Computed values

Calculations on La2CuZn3Al4 (space group P-4m2) with r2SCAN yield a 3d-projected electron count per Zn site in the occupied bands of 9.9, an EF-referenced center of mass of the occupied Zn 3d partial DOS of -7.52 eV, a 3p-projected electron count per Al site in the occupied bands of 2.7 and an EF-referenced center of mass of the occupied Al 3p partial DOS of -2.64 eV.
Calculations on Au2ZnIn (space group P2_1/m) with r2SCAN yield a 5p-projected electron count per In site in the occupied bands of 2.2 and an EF-referenced center of mass of the occupied In 5p partial DOS of -3.85 eV.
With r2SCAN+rVV10, we obtain for Sr8Sb5Te (space group I-4) a 5p-projected electron count per Te site in the occupied bands of 5.3 and an EF-referenced center of mass of the occupied Te 5p partial DOS of -2.44 eV.
With r2SCAN, we obtain for La3Mg7Sn4 (space group C2/m) a 5p-projected electron count per Sn site in the occupied bands of 3.8 and an EF-referenced center of mass of the occupied Sn 5p partial DOS of -2.52 eV.
Calculations on Sc2RhPtGa4 (space group Amm2) with r2SCAN yield a 3d-projected electron count per Sc site in the occupied bands of 1.8, an EF-referenced center of mass of the occupied Sc 3d partial DOS of -2.08 eV, a 4d-projected electron count per Rh site in the occupied bands of 8.4, an EF-referenced center of mass of the occupied Rh 4d partial DOS of -2.60 eV, a 5d-projected electron count per Pt site in the occupied bands of 8.9 and an EF-referenced center of mass of the occupied Pt 5d partial DOS of -3.95 eV.
Calculations on C14H14N6O (space group Cc) with r2SCAN+rVV10 yield a 2p-projected electron count per N site in the occupied bands of 3.2 and an occupied N 2p band centre relative to the VBM of -4.13 eV.
Calculations on Cd3PAt3 (space group Pm) with r2SCAN+rVV10 yield a 4d-projected electron count per Cd site in the occupied bands of 10, an occupied Cd 4d band centre relative to the VBM of -8.16 eV, a 3p-projected electron count per P site in the occupied bands of 4.6, an occupied P 3p band centre relative to the VBM of -1.58 eV, a 6p-projected electron count per At site in the occupied bands of 5.5 and an occupied At 6p band centre relative to the VBM of -1.98 eV.
Calculations on BaAg2Te2 (space group P-3m1) with r2SCAN+rVV10 yield a 4d-projected electron count per Ag site in the occupied bands of 9.9, an occupied Ag 4d band centre relative to the VBM of -3.99 eV, a 5p-projected electron count per Ba site in the occupied bands of 6.0, an occupied Ba 5p band centre relative to the VBM of -13.45 eV, a 5s-projected electron count per Te site in the occupied bands of 1.8 and an occupied Te 5s band centre relative to the VBM of -10.95 eV.
Calculations on YNi4Sn (space group Cmmm) with r2SCAN yield a 5p-projected electron count per Sn site in the occupied bands of 3.1 and an EF-referenced center of mass of the occupied Sn 5p partial DOS of -3.92 eV.
With r2SCAN+U, we obtain for CsK4Pu3O12 (space group C2/m) a 5p-projected electron count per Cs site in the occupied bands of 5.9, an occupied Cs 5p band centre relative to the VBM of -6.87 eV, a 3p-projected electron count per K site in the occupied bands of 6.0, an occupied K 3p band centre relative to the VBM of -12.55 eV, a 6d-projected electron count per Pu site in the occupied bands of 1.6 and an occupied Pu 6d band centre relative to the VBM of -3.66 eV.
With r2SCAN+rVV10, we obtain for C16H19NO2 (space group P2_1) a 2p-projected electron count per N site in the occupied bands of 3.5 and an occupied N 2p band centre relative to the VBM of -3.71 eV.
With r2SCAN, we obtain for Sr3SbBO3 (space group P6_3/mmc) a 5s-projected electron count per Sb site in the occupied bands of 1.8, an occupied Sb 5s band centre relative to the VBM of -7.42 eV, a 5p-projected electron count per Sb site in the occupied bands of 5.0, an occupied Sb 5p band centre relative to the VBM of -0.49 eV, a 2p-projected electron count per B site in the occupied bands of 1.0 and an occupied B 2p band centre relative to the VBM of -5.67 eV.
Calculations on K2PbSi4O10 (space group P-1) with r2SCAN yield a 3p-projected electron count per K site in the occupied bands of 6.0, an occupied K 3p band centre relative to the VBM of -11.84 eV, a 6s-projected electron count per Pb site in the occupied bands of 1.8, an occupied Pb 6s band centre relative to the VBM of -5.12 eV, a 6p-projected electron count per Pb site in the occupied bands of 1.0 and an occupied Pb 6p band centre relative to the VBM of -2.93 eV.
With r2SCAN, we obtain for Ba2Rh4BiSb3 (space group P-4m2) a 6p-projected electron count per Bi site in the occupied bands of 3.4, an EF-referenced center of mass of the occupied Bi 6p partial DOS of -3.31 eV, a 5s-projected electron count per Sb site in the occupied bands of 1.6, an EF-referenced center of mass of the occupied Sb 5s partial DOS of -9.84 eV, a 5p-projected electron count per Sb site in the occupied bands of 3.6 and an EF-referenced center of mass of the occupied Sb 5p partial DOS of -3.44 eV.
With r2SCAN, we obtain for La-123 (space group P4mm) a 3d-projected electron count per Cu site in the occupied bands of 9.2, an EF-referenced center of mass of the occupied Cu 3d partial DOS of -3.11 eV, a 2p-projected electron count per O site in the occupied bands of 5.1 and an EF-referenced center of mass of the occupied O 2p partial DOS of -2.71 eV.
Calculations on NaLuMo2O8 (space group I-4) with r2SCAN yield a 5d-projected electron count per Lu site in the occupied bands of 1.1, an occupied Lu 5d band centre relative to the VBM of -3.14 eV, a 4f-projected electron count per Lu site in the occupied bands of 14, an occupied Lu 4f band centre relative to the VBM of -2.00 eV, a 4d-projected electron count per Mo site in the occupied bands of 3.4 and an occupied Mo 4d band centre relative to the VBM of -3.97 eV.
With r2SCAN, we obtain for Np3Si2 (space group P4/mbm) a 6d-projected electron count per Np site in the occupied bands of 2.4, an EF-referenced center of mass of the occupied Np 6d partial DOS of -2.05 eV, a 5f-projected electron count per Np site in the occupied bands of 4.1, an EF-referenced center of mass of the occupied Np 5f partial DOS of -0.91 eV, a 3p-projected electron count per Si site in the occupied bands of 2.7 and an EF-referenced center of mass of the occupied Si 3p partial DOS of -2.31 eV.
Calculations on C20H22F4I2N4O2 (space group P-1) with r2SCAN+rVV10 yield a 2p-projected electron count per N site in the occupied bands of 3.7, an occupied N 2p band centre relative to the VBM of -4.51 eV, a 5p-projected electron count per I site in the occupied bands of 4.9, an occupied I 5p band centre relative to the VBM of -0.63 eV, a 2p-projected electron count per F site in the occupied bands of 5.2 and an occupied F 2p band centre relative to the VBM of -5.59 eV.
Calculations on TiVS2 (space group Pmma) with r2SCAN yield a 3d-projected electron count per Ti site in the occupied bands of 2.9, an EF-referenced center of mass of the occupied Ti 3d partial DOS of -2.40 eV, a 3d-projected electron count per V site in the occupied bands of 3.9, an EF-referenced center of mass of the occupied V 3d partial DOS of -2.12 eV, a 3p-projected electron count per S site in the occupied bands of 4.8 and an EF-referenced center of mass of the occupied S 3p partial DOS of -5.26 eV.
With r2SCAN, we obtain for Ba6PdAu2 (space group Pnnm) a 5p-projected electron count per Ba site in the occupied bands of 6.0, an EF-referenced center of mass of the occupied Ba 5p partial DOS of -14.54 eV, a 4d-projected electron count per Pd site in the occupied bands of 9.7, an EF-referenced center of mass of the occupied Pd 4d partial DOS of -3.00 eV, a 5d-projected electron count per Au site in the occupied bands of 9.8 and an EF-referenced center of mass of the occupied Au 5d partial DOS of -4.85 eV.
With r2SCAN, we obtain for MgNbNi2Sn2 (space group R3m) a 4d-projected electron count per Nb site in the occupied bands of 4.2, an EF-referenced center of mass of the occupied Nb 4d partial DOS of -2.20 eV, a 3d-projected electron count per Ni site in the occupied bands of 8.9, an EF-referenced center of mass of the occupied Ni 3d partial DOS of -2.14 eV, a 5s-projected electron count per Sn site in the occupied bands of 1.5 and an EF-referenced center of mass of the occupied Sn 5s partial DOS of -7.63 eV.
Calculations on CaThH4 (space group P4/mmm) with r2SCAN yield a 6d-projected electron count per Th site in the occupied bands of 3.1, an EF-referenced center of mass of the occupied Th 6d partial DOS of -2.96 eV, a 5f-projected electron count per Th site in the occupied bands of 0.4, an EF-referenced center of mass of the occupied Th 5f partial DOS of -3.03 eV, a 1s-projected electron count per H site in the occupied bands of 1.2 and an EF-referenced center of mass of the occupied H 1s partial DOS of -4.72 eV.
With r2SCAN+U, we obtain for Nd2NiO4 (space group I4/mmm) a 5d-projected electron count per Nd site in the occupied bands of 1.3, an occupied Nd 5d band centre relative to the VBM of -3.82 eV, a 3d-projected electron count per Ni site in the occupied bands of 8.2, an occupied Ni 3d band centre relative to the VBM of -2.91 eV, a 2p-projected electron count per O site in the occupied bands of 5.0 and an occupied O 2p band centre relative to the VBM of -3.37 eV.
Calculations on Re2SCl8 (space group C2/m) with r2SCAN+rVV10 yield a 5d-projected electron count per Re site in the occupied bands of 5.1, an occupied Re 5d band centre relative to the VBM of -4.11 eV, a 3p-projected electron count per S site in the occupied bands of 3.9, an occupied S 3p band centre relative to the VBM of -4.78 eV, a 3p-projected electron count per Cl site in the occupied bands of 5.3 and an occupied Cl 3p band centre relative to the VBM of -3.30 eV.
Calculations on Sm3TiSb5 (space group P6_3/mcm) with r2SCAN+rVV10 yield a 5d-projected electron count per Sm site in the occupied bands of 2.2, a 3d-projected electron count per Ti site in the occupied bands of 2.9, an EF-referenced center of mass of the occupied Ti 3d partial DOS of -1.96 eV, a 5s-projected electron count per Sb site in the occupied bands of 1.6, an EF-referenced center of mass of the occupied Sb 5s partial DOS of -9.50 eV and a 5p-projected electron count per Sb site in the occupied bands of 3.6.
With r2SCAN, we obtain for YCrIn5 (space group P4/mmm) a 5p-projected electron count per In site in the occupied bands of 2.0 and an EF-referenced center of mass of the occupied In 5p partial DOS of -3.20 eV.
With r2SCAN, we obtain for Li3SnSiO4(BO3) (space group P2_1/m) a 5s-projected electron count per Sn site in the occupied bands of 0.6, an occupied Sn 5s band centre relative to the VBM of -6.78 eV, a 5p-projected electron count per Sn site in the occupied bands of 0.9, an occupied Sn 5p band centre relative to the VBM of -4.36 eV, a 3p-projected electron count per Si site in the occupied bands of 0.9 and an occupied Si 3p band centre relative to the VBM of -4.13 eV.
Calculations on BaCuNpSe3 (space group P2_1/m) with r2SCAN+rVV10 yield a 5p-projected electron count per Ba site in the occupied bands of 6.0, an occupied Ba 5p band centre relative to the VBM of -13.85 eV, a 3d-projected electron count per Cu site in the occupied bands of 9.8, an occupied Cu 3d band centre relative to the VBM of -2.63 eV, a 6d-projected electron count per Np site in the occupied bands of 2.1 and a 5f-projected electron count per Np site in the occupied bands of 4.2.
With r2SCAN, we obtain for LiCa2Rh3 (space group R-3m) a 4d-projected electron count per Rh site in the occupied bands of 8.6 and an EF-referenced center of mass of the occupied Rh 4d partial DOS of -2.23 eV.
Calculations on PtTeCl (space group P4_2/mmc) with r2SCAN+rVV10 yield a 3p-projected electron count per Cl site in the occupied bands of 5.4 and an EF-referenced center of mass of the occupied Cl 3p partial DOS of -4.44 eV.
Calculations on La4PdZn3 (space group P4/mmm) with r2SCAN yield a 3d-projected electron count per Zn site in the occupied bands of 9.9 and an EF-referenced center of mass of the occupied Zn 3d partial DOS of -7.14 eV.
With r2SCAN, we obtain for La3Co2Si3 (space group P21/m) a 5d-projected electron count per La site in the occupied bands of 2.3, an EF-referenced center of mass of the occupied La 5d partial DOS of -2.11 eV, a 4f-projected electron count per La site in the occupied bands of 0.2, an EF-referenced center of mass of the occupied La 4f partial DOS of -1.48 eV, a 3d-projected electron count per Co site in the occupied bands of 7.9 and an EF-referenced center of mass of the occupied Co 3d partial DOS of -1.86 eV.